First-principles data

With r2SCAN+rVV10, we obtain for the band of the torsion of CH3 bonded to N (mixed with the torsion of CH3 bonded to Si; the lower in wavenumber of 2 such; one mode per cell) at the reacting site after the step O-H* + SiMe2(NMe2)2 → O-SiMe2(NMe2)* + HNMe2 on hydroxylated monoclinic HfO2(-111), with 2.3 terminal OH and 2.3 bridging OH per nm² (1.3 nm² cell) (remark: such values missed their lab check in r2SCAN+rVV10; the product may have lower forms) a harmonic wavenumber of 308 cm-1 and a harmonic wavenumber with D in place of H of 234 cm-1. With r2SCAN+rVV10, we obtain for the band of the Si-Ge stretch of GeH3 bonded to Si (mixed with the motion of the slab's own bonds; one mode per cell) at the reacting site after the step GeH4(g) → GeH3* + H* (at two neighbouring top atoms (bare Si and bare Si)) on otherwise hydrogen-terminated Si(111) surface (1.2 nm² cell) (remark: the product may have lower forms; less sure, as it couples to atoms that were held) a harmonic wavenumber of 405 cm-1 and a harmonic wavenumber with D in place of H of 405 cm-1. With GGA-PBEsol, we obtain for the band of the umbrella of CH3 bonded to N (4 modes per cell) at the reacting site after the step O-H* + SiMe2(NMe2)2 → O-SiMe(NMe2)2* + CH4 on OH-terminated α-cristobalite SiO₂(101) with 4.9 single Si-OH groups per nm² (1.6 nm² cell) (remark: such values missed their lab check in r2SCAN+rVV10; the product may have lower forms) a harmonic wavenumber (intensity-weighted mean) of 1388 cm-1. Calculations on the band of the antisymmetric N-H stretch of hydrogen-bonded NH2 bonded to Hf and Si (one mode per cell) at the reacting site after the step N-H* + Hf(OMe)4 → N-Hf(OMe)3* + MeOH on NH₂/NH-terminated β-Si₃N₄(0001) (6.0 NH₂ nm⁻², 6.0 NH nm⁻²) (1.5 nm² cell) with r2SCAN+rVV10 (remark: such values missed their lab check in r2SCAN+rVV10; the product may have lower forms) yield a harmonic wavenumber of 3504 cm-1 and a harmonic wavenumber with D in place of H of 2578 cm-1. With HSE06 at r2SCAN's lattice, we obtain for a defect pair of F on the O site and a H interstitial in theta-Al₂O₃ (charge 0, at a 3-fold site of O, C1 symmetry, local vibrational mode: the 2nd highest of 3) a harmonic wavenumber of 1682 cm-1. With r2SCAN+rVV10, we obtain for the band of the symmetric Si-H stretch of SiH3 bonded to Ge (one mode per cell) at the reacting site after the step SiH4(g) → SiH3* + H* (at two bonded surface atoms (bare Ge and bare Ge)) on otherwise hydrogen-terminated Ge(110) surface (1.4 nm² cell) (remark: the product may have lower forms) a harmonic wavenumber of 2195 cm-1, an anharmonic wavenumber (Morse estimate) of 2117 cm-1 and a harmonic wavenumber with D in place of H of 1564 cm-1. With HSE06 at r2SCAN's lattice, we obtain for interstitial C next to interstitial O in 4H-SiC (P63mc) (4H polytype, charge 0, C1 symmetry, local vibrational mode: the 2nd highest of 6) a harmonic wavenumber of 1112 cm-1. Calculations on the band of the N-H stretch of hydrogen-bonded NH bonded to Al and Hf (one mode per cell) at the reacting site after the step N-H* + HfCl4 → N-HfCl3* + HCl on AlN(10-10), with one NH2 on each top Al and one H on each top N (0.9 nm² cell) with r2SCAN+rVV10 (remark: noisy force constants; the product may have lower forms) yield a harmonic wavenumber of 3203 cm-1 and a harmonic wavenumber with D in place of H of 2341 cm-1. Calculations on a N-on-Ga antisite defect in GaN (charge +2, Cs symmetry, local vibrational mode: the 5th highest of 7, mostly of atoms other than the defect's N, in a phonon gap) with r²SCAN (remark: its lab check passed, but had no case like this) yield a harmonic wavenumber of 442 cm-1. Calculations on gaseous GaF2I (name: difluoroiodogallium) with ωB97X-D3(BJ) yield a harmonic wavenumber (mode 1 of 6 in ascending order) of 118 cm-1, a harmonic wavenumber (mode 2 of 6 in ascending order) of 167 cm-1, a harmonic wavenumber (mode 3 of 6 in ascending order) of 183 cm-1, a harmonic wavenumber (mode 4 of 6 in ascending order) of 287 cm-1, a harmonic wavenumber (mode 5 of 6 in ascending order) of 696 cm-1 and a harmonic wavenumber (mode 6 of 6 in ascending order) of 727 cm-1. Calculations on a defect pair of N on the O site and Si on the In site in cubic In₂O₃ (charge 0, C1 symmetry, local vibrational mode: the highest of 7 found about its light atoms, shared by the defect's Si and N) with RPBE at r2SCAN's lattice (remark: its lab check passed, but had no case like this; the structure may be metastable in r2SCAN) yield a harmonic wavenumber of 869 cm-1.